Computed values

W(110) (clean surface), MoF6 adsorbed on a full inhibitor layer of ethanol (bound by EtOH → C2H5O* + ½ H2; 6.7 per nm²), A = 1.48 nm² per cell
functional: optB88-vdW//r2SCAN+rVV10
remark: not checked against measurements; it binds more strongly between the inhibitors; the adsorbed precursor is ionized, so this holds only at about one per cell
molecular adsorption energy (negative if bound): -1.81 eV

Rh(111) (clean surface), tetrakis(dimethylamido)hafnium adsorbed on a full inhibitor layer of (dimethylamino)trimethylsilane (bound by SiMe3(NMe2) → SiC5H14N* + ½ H2; 2.0 per nm²), A = 0.99 nm² per cell
functional: rev-vdW-DF2//r2SCAN+rVV10
remark: not checked against measurements; its electronic state is in doubt; r2SCAN+rVV10's magnetism here may be an artefact
molecular adsorption energy (negative if bound): -0.86 eV

bare TiN(100), diethylzinc adsorbed on a full inhibitor layer of butanethiol (bound by BuSH → C4H9S* + ½ H2; 5.6 per nm²), 1.78 nm² cell
functional: optB88-vdW//r2SCAN+rVV10
remark: not checked against measurements; its electronic state is in doubt; the reference layer relaxed to a lower form
molecular adsorption energy (negative if bound): -0.48 eV

Cu(111) (clean surface), (benzene)(1,3-cyclohexadiene)ruthenium adsorbed, A = 0.88 nm² per cell
functional: r2SCAN+rVV10
molecular adsorption energy (negative if bound): -0.95 eV

hydroxylated hexagonal La2O3(0001), with 10.0 OH per nm², MoO2Cl2 adsorbed on a full inhibitor layer of butanethiol (bound by BuSH + OH* → C4H9S* + H2O; 5.8 per nm²), less one molecule per cell,, 1.20 nm² cell
functional: HSE06-D3(BJ)//r2SCAN+rVV10
remark: not checked against measurements; the slab has a lower form; the surface has many forms, and lower ones may exist
molecular adsorption energy (negative if bound): -0.65 eV

OH-terminated a-MoO<sub>3</sub> (4.1 OH/nm²) as a model for molybdenum native oxide, bis(ethylcyclopentadienyl)ruthenium adsorbed on a full inhibitor layer of bis(dimethylamino)dimethylsilane (bound by SiMe2(NMe2)2 + H* → SiC4H12N* + C2H7N; 2.0 per nm²), less one molecule per cell,, A = 1.46 nm² per cell
functional: r2SCAN+rVV10
remark: not checked against measurements; one patch of a glass that a learned potential made; the adsorbed precursor is ionized, so this holds only at about one per cell
molecular adsorption energy (negative if bound): -1.02 eV

amorphous Si<sub>3</sub>N<sub>4</sub> surface with 4.3 NH<sub>2</sub> nm⁻² and 4.3 NH nm⁻², bis(N,N'-diisopropylacetamidinato)cobalt adsorbed, A = 2.33 nm² per cell
functional: rev-vdW-DF2//r2SCAN+rVV10
remark: not checked against measurements; one patch of a glass that a learned potential made; the slab has a lower form
molecular adsorption energy (negative if bound): -1.12 eV

rutile SnO<sub>2</sub>(110), hydroxylated (terminal OH: 4.7 nm⁻², bridging OH: 4.7 nm⁻²), HfCl4 adsorbed on a full inhibitor layer of (dimethylamino)trimethylsilane (bound by SiMe3(NMe2) + H* → SiC3H9* + C2H7N; 2.3 per nm²), A = 1.29 nm² per cell
functional: r2SCAN+rVV10
remark: not checked against measurements; sensitive to the slab's thickness
molecular adsorption energy (negative if bound): -0.31 eV